LiSeS₇ (space group Cm) by DFT-LDA → E_form -0.4 eV/atom
PbHg₂MgTeS₃ (space group P1) by HSE → calculated VBM–CBM gap 2.3 eV
Ta₂NbV₃C₃ (space group P3m1) by r²SCAN → resistivity ρ at 300 K 25 μΩ-cm
ScNbMoGa (space group P4mm) by optB88-vdW → DOS within ~0.2 eV of EF 0.722 states/eV per atom, average Fermi velocity 3.016 10⁵ m/s
VRh₂Ni (space group P4/mmm) by HSE → elastic constant C13 209.9 GPa, elastic constant C33 397.7 GPa, elastic constant C44 136.1 GPa, VRH Poisson's ratio 0.310, polycrystalline longitudinal elastic wave velocity vl 6.392 km/s, aggregate shear-wave velocity VS 3.356 km/s
RbBa₂O₆At (space group R3̄) by HISS+SOC → calculated min. direct gap 4.633 eV, hole effective mass (harmonic mean over directions) 1.813 mₑ
CsIF₆ (space group R3̄), +1% biaxial strain in the (10-10) plane by HISS → calculated VBM–CBM gap 5.8 eV
Na₂PdH₆ (space group Fm3̄m), +1% uniaxial strain along [001] by GGA-PBEsol (remark: without LO-TO splitting) → highest-frequency Γ mode without LO–TO splitting 1961 cm^-1